At the r2SCAN level, the 19 O atoms (those within 4 Å of the defect) at an O vacancy holding one H (charge -1; as H on metal; the missing O was bonded to 2 Ga and 1 Zn; nearest metals In at 2.0 Å, In at 2.1 Å, In at 2.4 Å, Ga at 2.8 Å and Ga at 3.5 Å) in amorphous form of InGaZnO₄ (remark: not checked against measurements; a learned potential made the glass; it may ionize in a larger cell; metals trap two of the electrons, and in HSE06 such forms are almost never as stable as charge +1; without the cell's charged background, about 0.2 eV higher per unit of positive charge) shows a site-averaged initial-state O 1s CLBE shift relative to the same sites without the defect of -0.23 eV.